[DFT-r2SCAN] tetragonal Hg₅Al₂ (I4/mmm), at 2.5 GPa: density of states within about 0.2 eV of the Fermi level = 0.350 states/eV per atom
[WC] orthorhombic In₂GaP₂As (Immm), at 10 GPa: density of states within about 0.2 eV of the Fermi level = 0.480 states/eV per atom
[DFT-PBEsol] Ti2FePt (P4/mmm): density of states within about 0.2 eV of the Fermi level = 0.913 states/eV per atom, mean Fermi velocity = 2.732 10⁵ m/s, shear modulus (Hill average) = 54.25 GPa, Young's modulus (Hill average) = 149.8 GPa, elastic constant C11 = 359.0 GPa, elastic constant C12 = 108.2 GPa
[DFT-r2SCAN] Mg2CoZn3 (R-3m), +2.4% shear strain between [11-20] and [1-100]: density of states within about 0.2 eV of the Fermi level = 0.482 states/eV per atom, energy relative to the unstrained cell = 1.558 meV/atom, shear stress = 1.384 GPa
[DFT-r2SCAN] orthorhombic Sc₅Sb₄Se (Immm), on the lattice of Sc5Sb4S: density of states within about 0.2 eV of the Fermi level = 0.253 states/eV per atom
[DFT-r2SCAN] tetragonal MoTi₄N₅ (I4/mmm), on the lattice of HfTi4N5: density of states within about 0.2 eV of the Fermi level = 0.455 states/eV per atom, shear modulus (Hill average) = 149.4 GPa, Young's modulus (Hill average) = 375.7 GPa, elastic constant C11 = 479.1 GPa, elastic constant C12 = 184.8 GPa, elastic constant C13 = 117.4 GPa
[DFT (LDA)] tetragonal In₂GaTe₂S (P4mm): density of states within about 0.2 eV of the Fermi level = 0.372 states/eV per atom
[DFT (LDA)] hexagonal V₄HfSiN₂ (P-6m2): density of states within about 0.2 eV of the Fermi level = 0.849 states/eV per atom
[r²SCAN+SOC] tetragonal AuCu₂Hg (I-4m2): density of states within about 0.2 eV of the Fermi level = 0.282 states/eV per atom, mean Fermi velocity = 11.90 10⁵ m/s
[DFT-PBEsol] rhombohedral BaCoF₆ (R-3m): density of states within about 0.2 eV of the Fermi level = 0.852 states/eV per atom, spin polarisation near the Fermi level = -99.98 %, largest spin moment on one atom = 0.744 μB
[DFT (LDA)] orthorhombic Ni₂Zn (Immm): density of states within about 0.2 eV of the Fermi level = 1.118 states/eV per atom, mean Fermi velocity = 2.595 10⁵ m/s
[DFT-PBEsol] tetragonal Mg₅Zr₃ (I4/mmm), -4.5% biaxial strain in the (001) plane, other dimensions held: density of states within about 0.2 eV of the Fermi level = 0.837 states/eV per atom, energy relative to the unstrained cell = 40.44 meV/atom, mean in-plane stress, positive in tension = -7.461 GPa
[HLE17] monoclinic NbTe2 (C2/m), -1.5% biaxial strain in the (100) plane: density of states within about 0.2 eV of the Fermi level = 0.472 states/eV per atom
[DFT-r2SCAN] tetragonal RuNi₂Pt₂Pd (P4/mmm), +2% biaxial strain in the (001) plane (remark: doubtful): density of states within about 0.2 eV of the Fermi level = 1.268 states/eV per atom, spin polarisation near the Fermi level = -58.04 %, largest spin moment on one atom = 0.817 μB
[TPSS] hexagonal Hf₂CBi (P6₃/mmc): density of states within about 0.2 eV of the Fermi level = 0.427 states/eV per atom
[DFT-r2SCAN] TiGe (P213): density of states within about 0.2 eV of the Fermi level = 0.896 states/eV per atom